- gaseous Al(C5Me5)Me, name: methyl(pentamethylcyclopentadienyl)aluminium: binary-encounter-Bethe (BEB) theory on Hartree-Fock orbitals with an ωB97M-V threshold (remark: this method missed its lab check) total electron ionization (EI) cross-section maximum 30.3 Å²